Computed values

1. monoclinic Sr<sub>2</sub>Ca(BO<sub>3</sub>)<sub>2</sub> [C2/m, monoclinic], (0 0 1)-oriented surface, terminated by Sr over 2 O, from the bulk band edges: r²SCAN electron affinity (EA) 0.19 eV
2. GaN (gallium nitride), migration of the Ge interstitial, charge state +4: r²SCAN (remark: In r2SCAN a form with the displaced host atom further from the guest, or the host further rearranged, lies up to 0.5 eV below the lowest compact form; this method missed its lab check) ΔE<sub>m</sub> for migration in the (0 0 1) plane 1.80 eV
3. double perovskite Ba<sub>2</sub>YBiO<sub>6</sub>, (1 0 0)-oriented surface, terminated by YBiO<sub>4</sub> over Ba<sub>2</sub>O<sub>2</sub> and, on the other side, terminated by Ba<sub>2</sub>O<sub>2</sub> over YBiO<sub>4</sub>: r²SCAN mean surface excess energy per unit area 1.05 J m⁻², occupied surface-state energy referenced to the valence band top 0.59 eV, bulk CBM minus lowest unoccupied surface-state energy 1.37 eV, average tensile surface stress (τ<sub>11</sub> + τ<sub>22</sub>)/2 1.4 N/m
4. tetragonal Ti-Ir-Pt-Al compound TiIrPtAl [I-4m2, tetragonal], (0 0 1)-oriented surface, terminated by a half-occupied layer of IrPt over TiAl: r²SCAN E<sub>vac</sub> − E<sub>F</sub> 4.42 eV